Formula & Case & Functional & Remark & Change in E$_{ads}$ with respect to the pristine surface (positive = less strongly bound) [eV] \\
\hline
AlH(CH3)2 adsorbed on Al/Rh-terminated RhAl(110) precovered with 15.8 Al per nm² & 1.01 nm² cell & r2SCAN+rVV10//rev-vdW-DF2 & the same calculation in rev-vdW-DF2 missed its lab check on clean surfaces; a bond is so stretched that an adsorbate may be little more than its pieces; the clean surface was searched harder than the layer & 1.18 \\
AlH(CH3) adsorbed on Al-terminated θ-CuAl2(001) precovered with 2.2 Me-amd per nm² & 1.83 nm² cell, Me-amd: N,N'-dimethylacetamidinate & RPBE//rev-vdW-DF2 & the same calculation in rev-vdW-DF2 missed its lab check on clean surfaces; the layer has a lower arrangement that the search missed; the clean surface's cell may differ in width & 0.22 \\
Ir(hfac)(CO)2 adsorbed on Ir(211) precovered with 5.5 CH3 per nm² & 1.82 nm² cell, hfac: hexafluoroacetylacetonate & rev-vdW-DF2 & this method missed its lab check on clean surfaces; an adsorbed state may be short-lived & 1.55 \\
CH$_{3}$OH adsorbed on the Mo(321) surface at an ethylbenzene precoverage of 1.2 nm⁻² & 1.67 nm² cell, PhEt: ethylbenzene & RPBE//rev-vdW-DF2 & the same calculation in rev-vdW-DF2 missed its lab check on clean surfaces; the clean surface's cell may differ in width & 0.26 \\
Co(iPr-amd)2 adsorbed on Co/Si-terminated CoSi(100) precovered with 14.1 Si per nm² & 1.56 nm² cell, iPr-amd: N,N'-diisopropylacetamidinate & r2SCAN+rVV10//rev-vdW-DF2 & the same calculation in rev-vdW-DF2 missed its lab check on clean surfaces; the energy of spin polarization is rev-vdW-DF2's; close to its periodic image, so may depend on the cell's size; the clean surface was searched harder than the layer; the slab's lower magnetic state isn't used; may be bound too weakly, as this method favours another spin; it binds differently on the clean surface & 2.31 \\
CH$_{3}$OH/Rh(211) with 1.7 EtCp nm⁻² preadsorbed & surface cell area 1.78 nm² & r2SCAN+rVV10//rev-vdW-DF2 & the same calculation in rev-vdW-DF2 missed its lab check on clean surfaces; the slab's lower magnetic state isn't used; the clean surface's cell may differ in width & 0.07 \\
CH3 adsorbed on Al-terminated RuAl(100) precovered with 2.5 Me-amd per nm² & 1.61 nm² cell, Me-amd: N,N'-dimethylacetamidinate & RPBE//rev-vdW-DF2 & the same calculation in rev-vdW-DF2 missed its lab check on clean surfaces; the clean surface's cell may differ in width & 0.32 \\
Ni(acac)2 adsorbed on Al/Ni-terminated NiAl(110) precovered with 4.9 C2H5 per nm² & 1.64 nm² cell, acac: acetylacetonate & r2SCAN+rVV10//rev-vdW-DF2 & the same calculation in rev-vdW-DF2 missed its lab check on clean surfaces; it binds differently on the clean surface & 1.53 \\
H adatom on Si-terminated tetragonal MoSi$_{2}$(112) at an H precoverage of 4.8 nm⁻² & surface cell area 1.65 nm² & optB88-vdW//rev-vdW-DF2 & the same calculation in rev-vdW-DF2 missed its lab check on clean surfaces; the clean surface's cell may differ in width & 0.31 \\
HCOOH on Ru(0001) with 0.6 p-cymene nm⁻² preadsorbed & 1.59 nm² cell, cymene: p-cymene & optB88-vdW//rev-vdW-DF2 & the same calculation in rev-vdW-DF2 missed its lab check on clean surfaces; the clean surface's cell may differ in width & 0.03 \\
TaCl5 adsorbed on Al-terminated Al3Ta(110) precovered with 17.2 H per nm² & 1.4 nm² cell & optB88-vdW//rev-vdW-DF2 & the same calculation in rev-vdW-DF2 missed its lab check on clean surfaces; the surface itself rearranges; it may split as it lands; the search may have missed a lower arrangement of the layer; may include a further rebuilding of the surface; it binds differently on the clean surface & 0.62 \\
SiH$_{2}$I$_{2}$ adsorbed on the CH$_{3}$-precovered Si-terminated NbSi$_{2}$(10$\bar{1}$2) surface (7.8 CH$_{3}$/nm²) & surface cell area 1.53 nm² & optB88-vdW//rev-vdW-DF2 & the same calculation in rev-vdW-DF2 missed its lab check on clean surfaces; the surface itself rearranges; an adsorbed state may be short-lived; it may split as it lands; an adsorbate has partly split; may include a further rebuilding of the surface; it binds differently on the clean surface & 0.93 \\
IrF$_{6}$ on IrSi(011) (axes b < a < c), Si termination, precovered with 7.6 I per nm² & surface cell area 1.57 nm² & rev-vdW-DF2 & this method missed its lab check on clean surfaces; the layer rearranges into a higher form than its reference, and a lower one may exist; it may split as it lands & 1.93 \\
SiCl$_{2}$SiCl$_{3}$ adsorbed on (112)-oriented, Si-terminated tetragonal WSi$_{2}$ after prior adsorption of 4.8 N atoms/nm² & surface cell area 1.24 nm² & optB88-vdW//rev-vdW-DF2 & the same calculation in rev-vdW-DF2 missed its lab check on clean surfaces; the surface itself rearranges; the layer rearranges into a lower form than its reference; an adsorbed state may be short-lived & 0.13 \\
SiH$_{2}$I$_{2}$* on NiSi$_{2}$(111) (Si-terminated) with 15.6 Ni per nm² pre-adsorbed & surface cell area 1.15 nm² & RPBE//rev-vdW-DF2 & the same calculation in rev-vdW-DF2 missed its lab check on clean surfaces; an adsorbed state may be short-lived; it may split as it lands; it binds differently on the clean surface & -1.54 \\
Si2Cl6 adsorbed on Si-terminated CoSi2(111) precovered with 3.4 acac per nm² & 1.49 nm² cell, acac: acetylacetonate & RPBE//rev-vdW-DF2 & the same calculation in rev-vdW-DF2 missed its lab check on clean surfaces; the surface itself rearranges; the layer rearranges into a lower form than its reference; the layer has a lower arrangement that the search missed; the clean surface's cell may differ in width & -0.11 \\
MoBr$_{4}$ adsorbate on the silicon-terminated (110) face of Mo$_{3}$Si already covered by 17.7 additional silicon atoms per square nanometer & surface cell area 1.35 nm² & r2SCAN+rVV10//rev-vdW-DF2 & the same calculation in rev-vdW-DF2 missed its lab check on clean surfaces; the surface itself rearranges; it may split as it lands; the search may have missed a lower arrangement of the layer & 0.88 \\
adsorbed TiI4 on the Al-terminated γ-phase TiAl(110) slab with a preadsorbed I coverage of 6.6 nm⁻² & 1.37 nm² cell & optB88-vdW//rev-vdW-DF2 & the same calculation in rev-vdW-DF2 missed its lab check on clean surfaces; the surface itself rearranges; may include a further rebuilding of the surface; it binds differently on the clean surface & 0.40 \\
Ni(EtCp)2 adsorbed on Ni/Si-terminated NiSi(111) precovered with 7.8 Ni per nm² & 1.54 nm² cell & r2SCAN+rVV10//rev-vdW-DF2 & the same calculation in rev-vdW-DF2 missed its lab check on clean surfaces; an adsorbate's ring lies on the surface, and has nearly left its metal; it binds differently on the clean surface & -0.57 \\